With r²SCAN with HSE06 band edges, we obtain for an interstitial hydrogen atom in AlCu2BSe4 (space group I-4) a (+/−) charge transition level above the VBM of 0.62 eV and a (+/−) charge transition level below the CBM of 2.02 eV.

With r²SCAN+rVV10 with HSE06 band edges, we obtain for interstitial tellurium in Te2O3F2 (space group P-1) (remark: further charges may be stable) a (6+/4+) charge transition level above the VBM of 0.96 eV, a (6+/4+) charge transition level below the CBM of 3.70 eV, a (4+/2+) charge transition level above the VBM of 1.63 eV, a (4+/2+) charge transition level below the CBM of 3.03 eV, a (2+/0) charge transition level above the VBM of 2.33 eV and a (2+/0) charge transition level below the CBM of 2.33 eV.

Calculations on cobalt at the aluminum position in Al2CS (space group I-42d) with HSE06 yield a (+/0) charge transition level above the VBM of 0.35 eV, a donor ionization energy (+/0) of 2.18 eV, an acceptor ionization energy (0/−) of 1.34 eV and a (0/−) charge transition level below the CBM of 1.18 eV.

With HSE06, we obtain for fluorine at the oxygen position in Rb2OHBr (space group P2_1/m) a (+/−) charge transition level above the VBM of 3.86 eV and a (+/−) charge transition level below the CBM of 1.19 eV.

Calculations on an interstitial hydrogen atom in rutile ZnF2 with r²SCAN with HSE06 band edges yield a (+/−) charge transition level above the VBM of 5.09 eV and a (+/−) charge transition level below the CBM of 1.06 eV.

With HSE06, we obtain for cerium at the calcium position in CaAlO4B (space group Ccc2) (remark: further charges may be stable) a (2+/+) charge transition level above the VBM of 1.60 eV, a (2+/+) charge transition level below the CBM of 4.98 eV, a (+/0) charge transition level above the VBM of 6.25 eV and a donor ionization energy (+/0) of 0.33 eV.

Calculations on scandium at the hafnium position next to tungsten at the hafnium position in ordered Hf0.5Zr0.5O2 (space group Pc) (long-range-ordered alloy) with HSE06 yield a (2+/+) charge transition level above the VBM of 0.45 eV, a (2+/+) charge transition level below the CBM of 5.13 eV, a (+/0) charge transition level above the VBM of 3.25 eV, a donor ionization energy (+/0) of 2.33 eV, an acceptor ionization energy (0/−) of 3.64 eV and a (0/−) charge transition level below the CBM of 1.94 eV.

Calculations on interstitial thallium in Tl2SiS3 (space group P-1) with r²SCAN+rVV10 with HSE06 band edges yield a (+/0) charge transition level above the VBM of 2.50 eV and a donor ionization energy (+/0) of 0.14 eV.

With DD-RSH-CAM, we obtain for interstitial palladium in PdLi2O2 (space group Immm) a (2+/+) charge transition level above the VBM of 0.98 eV, a (2+/+) charge transition level below the CBM of 3.86 eV, a (+/0) charge transition level above the VBM of 2.69 eV, a donor ionization energy (+/0) of 2.15 eV, an acceptor ionization energy (0/−) of 3.25 eV and a (0/−) charge transition level below the CBM of 1.59 eV.

Calculations on interstitial oxygen in defect spinel Ti3Zn2O8 with HSE06 yield a (0/2−) charge transition level above the VBM of 3.04 eV and a (0/2−) charge transition level below the CBM of 1.37 eV.

With DD-RSH-CAM, we obtain for C vacancy in LiB13C2 (space group Imma) a (2+/+) charge transition level above the VBM of 0.20 eV, a (2+/+) charge transition level below the CBM of 3.42 eV, a (+/0) charge transition level above the VBM of 0.54 eV, a donor ionization energy (+/0) of 3.09 eV, an acceptor ionization energy (0/−) of 1.42 eV and a (0/−) charge transition level below the CBM of 2.21 eV.

With DD-RSH-CAM, we obtain for a niobium-on-magnesium antisite defect in Nb2Mg3O8 (space group Cmce) (Wyckoff position 4a (0, 0, 0)) a (2−/3−) charge transition level above the VBM of 6.94 eV and a (2−/3−) charge transition level below the CBM of 1.01 eV.

With r²SCAN with HSE06 band edges, we obtain for a vacancy on the gallium sublattice in ordered Ga0.25Al0.75P (space group P-43m) (remark: further charges may be stable) a (3+/+) charge transition level above the VBM of 0.68 eV, a (3+/+) charge transition level below the CBM of 1.64 eV, a (+/−) charge transition level above the VBM of 1.01 eV, a (+/−) charge transition level below the CBM of 1.31 eV, a (−/2−) charge transition level above the VBM of 1.35 eV and a (−/2−) charge transition level below the CBM of 0.97 eV.

Calculations on K vacancy in K2AgSb3O9 (space group Pn-3) with r²SCAN with HSE06 band edges (remark: further charges may be stable) yield an acceptor ionization energy (0/−) of 1.26 eV and a (0/−) charge transition level below the CBM of 1.66 eV.

Calculations on Se vacancy in Mg5SeS4 (space group I4/mmm) with DD-RSH-CAM (remark: further charges may be stable) yield a (2+/+) charge transition level above the VBM of 2.28 eV, a (2+/+) charge transition level below the CBM of 1.83 eV, a (+/0) charge transition level above the VBM of 2.61 eV and a donor ionization energy (+/0) of 1.50 eV.

Calculations on Sn on Bi's site in BaBi2O6 (space group P-31m) with r²SCAN with HSE06 band edges yield an acceptor ionization energy (0/−) of 1.48 eV and a (0/−) charge transition level below the CBM of 1.34 eV.

With r²SCAN with HSE06 band edges, we obtain for aluminum at the zinc position in beta-Zn2P2O7 (remark: further charges may be stable) a (+/0) charge transition level above the VBM of 5.39 eV and a donor ionization energy (+/0) of 0.55 eV.

With r2SCAN, we obtain for chlorine at the oxygen position in Cu2O (space group Pn-3m) (remark: the host may rearrange around Cl_O(-1)) a (+/−) charge transition level above the VBM of 0.21 eV.

Calculations on dysprosium at the cadmium position in Cd2K3SbO6 (space group C2/m) with r²SCAN with HSE06 band edges (remark: 4f levels left out) yield a (+/0) charge transition level above the VBM of 3.28 eV and a donor ionization energy (+/0) of 0.05 eV.

With DD-RSH-CAM, we obtain for an interstitial hydrogen atom in AuAgCl4 (space group C2/c) a (+/0) charge transition level above the VBM of 1.65 eV, a donor ionization energy (+/0) of 1.24 eV, an acceptor ionization energy (0/−) of 2.66 eV and a (0/−) charge transition level below the CBM of 0.23 eV.

With HSE06, we obtain for Cu vacancy in AgCuAl2Te4 (space group I-4) an acceptor ionization energy (0/−) of 0.08 eV and a (0/−) charge transition level below the CBM of 2.04 eV.

With HSE06, we obtain for a substitutional nitrogen impurity next to a substitutional sulfur impurity in diamond (C) a (2+/+) charge transition level above the VBM of 0.60 eV and a (2+/+) charge transition level below the CBM of 4.71 eV.

With r²SCAN+rVV10 with HSE06 band edges, we obtain for a vacancy on the arsenic sublattice in Ge2As2Se5 (space group P-3m1) (remark: By its imaginary polar vibration the perfect crystal would distort at 0 K, and these numbers are for the undistorted form; Its formation energy is below zero at every Fermi level, so either the crystal takes up this defect in bulk, or a competing phase that would limit it isn't listed) an acceptor ionization energy (0/−) of 0.00 eV, a (0/−) charge transition level below the CBM of 0.74 eV, a (−/2−) charge transition level above the VBM of 0.00 eV, a (−/2−) charge transition level below the CBM of 0.74 eV, a (2−/3−) charge transition level above the VBM of 0.01 eV and a (2−/3−) charge transition level below the CBM of 0.73 eV.

With r²SCAN with HSE06 band edges, we obtain for a vacancy on the lithium sublattice in Li4P2S6 (space group P-3m1) (Wyckoff site 6h, x = 0.33, y = 0, z = 0.5) (remark: further charges may be stable) an acceptor ionization energy (0/−) of 0.58 eV and a (0/−) charge transition level below the CBM of 3.15 eV.